[r²SCAN] Hf2B2C in R-3m: lattice mismatch strain on AlN(0001) (best symmetry-preserving match) = 2.9 %, minimal coincident interface area (MCIA) with AlN(0001) at 2% tolerance = 109 Å², misfit strain ε on the AlN(0001) substrate (optimal simple match with symmetry preserved) = 2.9 %, in-plane strain for the best simple epitaxial match to (0001)-oriented AlN = 2.9 %